With r2SCAN, we obtain for AlNiY (Pnma) an imaginary part of the interband dielectric function at 0.5 eV of 52, an imaginary part of the interband dielectric function at 0.75 eV of 41, an imaginary part of the interband dielectric function at 1 eV of 42, an imaginary part of the interband dielectric function at 1.25 eV of 38, an imaginary part of the interband dielectric function at 1.5 eV of 26 and an imaginary part of the interband dielectric function at 2 eV of 23.
Calculations on CrPS3 (Pnma) with r2SCAN+rVV10 yield an elastic stiffness C44 of 20.3 GPa, an elastic stiffness C55 of 16.9 GPa and an elastic stiffness C66 of 33.3 GPa.
Calculations on RhGa2Ge (Cmcm) with r2SCAN yield an imaginary part of the interband dielectric function at 0.5 eV of 21, an imaginary part of the interband dielectric function at 0.75 eV of 28, an imaginary part of the interband dielectric function at 1 eV of 38, an imaginary part of the interband dielectric function at 1.25 eV of 40, an imaginary part of the interband dielectric function at 1.5 eV of 41 and an imaginary part of the interband dielectric function at 2 eV of 27.
With r2SCAN, we obtain for Ta4GaGe (P4/mcc) a theoretical band gap with SOC of 0.00 eV.
Calculations on InIr2Mg4Sn (P-6m2) with r2SCAN yield a worst-axis resistivity scaling figure of merit ρ0 × λ of 18.7 ×10⁻¹⁶ Ω m².
Calculations on Ag2AlZn (P4/mmm) with r2SCAN yield a theoretical band gap of 0.00 eV.
Calculations on LiPb2MnO6 (R3) with r2SCAN yield a magnetization M of 0.22 μ_B/atom.
With r2SCAN, we obtain for Ag2CuPt (Pmm2) a mean imaginary part of the interband dielectric function from 800 to 2500 nm of 29.
With r2SCAN+rVV10, we obtain for NpPtRbS3 (Cmcm) an average Bader volume per Rb atom of 26.1 Å3, an average Bader volume per Pt atom of 20.9 Å3, an average Bader volume per Np atom of 18.2 Å3 and an average Bader volume per S atom of 26.6 Å3.
Calculations on lanthanum oxyselenide (P-3m1) with r2SCAN yield a per-atom electron population of the occupied Se(4p) states of 4.7 and a DOS-weighted average of E − E_VBM over occupied Se 4p states of -1.14 eV.
Calculations on PbTa3(PO4)6 (R3) with HSE06 yield a theoretical band gap of 1.25 eV.
With HSE06, we obtain for Br5Ca4Sb (C2/m) a theoretical band gap of 2.01 eV.